Simulation summary

| Formula | System | Method | Remark | Length of the Ge–H bond [Å] | Lower end of the Ge–Ge bond-length range [Å] | Length of the longest germanium–germanium bond [Å] | Length of the Ge–Si bond [Å] | Ge–Mo bond length to the adsorbate [Å] |
|---|---|---|---|---|---|---|---|---|
| Si0.5Ge0.5(100) passivated with OH on the Si end and H on the Ge end of every dimer, switching sides from one dimer to the next in the row | surface Ge atom (bonded to H, 2 Ge and Si, and to Mo of the adsorbate; 1.7 Å below the adsorbate-free surface's top heavy atom) beside reacted MoO2Cl2 (split into Cl2MoO (on Ge and H) and O (on Ge and Si)), adsorbed at a surface density of 0.82 × 10¹⁴ per cm² | r²SCAN+rVV10 | one random arrangement of the alloy; other products may be lower | 1.79 | 2.40 | 2.42 | 2.45 | 2.63 |